Computed values

Formula; Space group; System; Method; Remark; Result
bare rutile TiO2(110); -; ordered monolayer of the carboxylic acid C9H18O2 (R-COOH → RCOO* + H*, R = octyl, H* on a surface anion); optB88-vdW on rev-vdW-DF2 geometries; "not checked against measurements; sensitive to the slab's thickness; a small difference, which magnifies errors; at one density or more, not every molecule is bonded to the surface; at one density or more, protons moved, so the layer isn't quite the equation's product"; differential reaction energy per molecule from 3.49 to 5.23 molecules/nm² (negative = favorable) -1.8 eV
H-terminated Si(110) (one H per surface Si atom); -; etch step H2O2(g) → H2O (near the surface, with no covalent bond to it) + O (on the site's own Si and its neighbour Si), with the surface's Si-Si (the named bond) parted (the first reaction of H2O2 near the Si-Si chain bond of (*Si)(*SiH)2SiF), 1.25 nm² cell; transition-state theory on HSE06-D3(BJ)//r2SCAN+rVV10; "r2SCAN+rVV10 missed its lab check on barriers; another bond may react more easily"; "log₁₀ of the barrier-crossing rate (s⁻¹ per free site) from the gas phase at 25 °C and 1 Torr -11.7; log₁₀ of the barrier-crossing rate (s⁻¹ per free site) from the gas phase at 250 °C and 1 Torr -5.7; log₁₀ of the barrier-crossing rate (s⁻¹ per free site) from the gas phase at 600 °C and 1 Torr -2.3; log10 of the elementary-step rate constant in s⁻¹ from the adsorbed state at T = 25 °C -4.8; log10 of the elementary-step rate constant in s⁻¹ from the adsorbed state at T = 250 °C 2.4"
the aqueous cleavage of the Si-Si bond of SiH3-SiH3 (a cluster model of silicon) by HF2⁻; -; 2 further explicit waters, etchant at 1 mol/L, associative path; PBE0-D3(BJ)/SMD//B3LYP-D4; this method missed its lab check; "ΔG of the reactant complex vs. separated reactants (25 °C) 30.1 kJ/mol; Gibbs free energy of the first transition state (Si-F bond formation) relative to the separated reactants at 25 °C 69.6 kJ/mol; free-energy difference at 25 °C (first intermediate, an adduct, minus separated reactants) 64.0 kJ/mol; second-intermediate free energy referenced to the free reactants (bond broken, entering group bonded to the centre, 25 °C) 101.1 kJ/mol; G(TS3) − G(separated reactants) at 25 °C for forming the Si–F bond with 3 H transfers 102.0 kJ/mol; relative Gibbs energy of the post-reaction complex (25 °C, separated reactants as zero) -54.7 kJ/mol"
diamond(100)-(2×1), with one H on each dimer atom, after replacing 1.0 H per nm² by F; -; reaction H(surface) + HF(g) → F(surface) + H2(g), 1.01 nm² cell; HSE06//r2SCAN+rVV10; r2SCAN+rVV10 missed its lab check on metals; integral reaction energy at this coverage, averaged from zero coverage 0.84 eV
otherwise hydrogen-covered AlN(0001) surface; -; "reaction H2(g) + C2H5* → H* + C2H6(g) (exchange with a surface group; the molecule's H atom bonds to the surface group's C atom, and the rest of the molecule stays on the surface) at a surface Al atom, H on three top atoms in four, a neighbouring Al bears H, 1.00 nm² cell"; rev-vdW-DF2//r2SCAN+rVV10; "not checked against measurements; a higher saddle may lie on the way"; "E_a from the adsorbed state 0.83 eV; E_TS − E(separated reactants) 0.51 eV"
m-HfO2 (-111) slab in vacuum (P21/c, 3 cation layers); -; with 4 H2O taken up on each face per 44 Å² cell; r2SCAN+rVV10; not checked against measurements; interlayer separation Δz between cation planes 1 and 2 (plane 1 at the surface, two-face average) 3.129 angstrom
amorphous Ga2O3; -; "O atom (bonded to 3 Ga; 3.92 Å from the defect) at interstitial H (charge -1; as H on metal; nearest metals Ga at 1.6 Å, Ga at 2.0 Å, Ga at 3.1 Å, Ga at 3.6 Å and Ga at 3.6 Å)"; HSE06 on r2SCAN geometries; "such values missed their lab check; a learned potential made the glass; usually not the lowest form at this charge"; C_Q(¹⁷O) 4.00 MHz
dissociation of adsorbed NH3 into adsorbed NH2 and H on NH-precovered Mo(321) (14.4 NH per nm²); -; 1.11 nm² cell; harmonic transition-state theory on rev-vdW-DF2; "this method missed its lab check on clean surfaces' barriers; the search may have missed a lower arrangement of the layer; any barrier to entering the layer is left out"; log10 of the reactive sticking coefficient at 300 °C, neglecting site blocking by the layer -0.9
thermal (non-plasma) ALD of cobalt on Co(0001): Co(Me-amd)2 followed by HCHO; -; doses: 10 Pa for 2 s then 100 Pa for 10 s, with 5 s purges, Me-amd: N,N'-dimethylacetamidinate; a mean-field microkinetic model on rev-vdW-DF2 (worse than guessing on published processes); "this model missed its lab check; may miss an oxide, with no Hubbard U; the model has no sink for the precursor's carbon, so any that stays limits growth; saturation is unsure, as dense layers rebuild the surface; no growth of Co, with solid C favoured; that may be false, as this functional puts deposition too far uphill"; "net Co GPC at 100 °C 0.00 atoms/nm²; net Co GPC at 200 °C 0.00 atoms/nm²; net Co GPC at 300 °C 0.0076 atoms/nm²"
NH3-aided breaking of the Si-Si bond by H2O under aqueous conditions in silicon modeled as the cluster SiH(SiH3)(OH)-SiH3; -; 3 further explicit waters, etchant at 1 mol/L, associative path; DLPNO-CCSD(T)/CBS//B3LYP-D4 plus ωB97M-V/SMD solvation; this method missed its lab check; relative Gibbs energy of the post-reaction complex (25 °C, separated reactants as zero) -61.2 kJ/mol
O at an interstitial site in low-density amorphous InGaZnO4, ρ = 5.53 g cm⁻³; -; mean over sites; HISS; "a learned potential made the glass; not checked against measurements; it may sooner change its charge at some sites; a lower hop is often missed"; lowest single-hop barrier (charge -2, the spare oxide ion moves on) 1.06 eV
iridium oxide (IrO2); #136; tin on the iridium site, rich limits set by the pure elements or spontaneous vacancies, ignoring other compounds; RPBE on r2SCAN geometries; not checked against measurements; "heat of solution of bulk tin at the Ir-rich limit -1.96 eV; heat of solution of bulk tin at the O-rich limit -3.79 eV"
amorphous In-Zn oxide (In:Zn = 5:1); -; "In atom (bonded to 5 O; 3.89 Å from the defect) at interstitial H (charge -1; as H on metal; nearest metals In at 1.8 Å, In at 1.9 Å, In at 3.0 Å, In at 3.5 Å and Zn at 3.6 Å)"; HSE06 on r2SCAN geometries; "such values missed their lab check, which had only other elements; a learned potential made the glass; usually not the lowest form at this charge"; ¹¹⁵In NMR quadrupolar coupling parameter C_Q 224 MHz
indium zinc oxide (amorphous, 1 In per 5 Zn); -; "O atom (neighbours Zn at 1.96 Å (which has 4 O), Zn at 2.01 Å (4 O), Zn at 2.04 Å (4 O), In at 2.17 Å (3 O); 2.91 Å from the defect) at an O vacancy (charge 0; the missing O was bonded to 2 In and 2 Zn; nearest metals In at 1.7 Å, Zn at 1.9 Å, Zn at 2.1 Å, In at 2.9 Å and Zn at 3.2 Å)"; r²SCAN; "not checked against measurements; a learned potential made the glass; it may ionize in a larger cell; with the core hole its sign may differ"; "O 1s binding energy shift in the initial-state approximation, relative to the O mean in the pristine film -0.14 eV; initial-state oxygen 1s core-electron binding energy minus that of the same atom without the defect -0.41 eV"
gas-phase dissociative electron attachment e⁻ + Fe(acac)3 → Fe(acac)2⁻ + acac; -; acac: acetylacetonato; B2GP-PLYP-D3(BJ)//ωB97X-D3(BJ); not checked against measurements; thermodynamic threshold (T = 0 K) 2.29 eV
the reaction Ti(N(CH3)2)2Cl2* → Ti(CH3NCH2)(N(CH3)2)Cl2* + H* on Si-terminated C49-TiSi2(021) (axes a < c < b); -; -; r2SCAN+rVV10//rev-vdW-DF2; this method puts whole depositions too far uphill; energy change of the surface reaction, each species adsorbed on its own -0.30 eV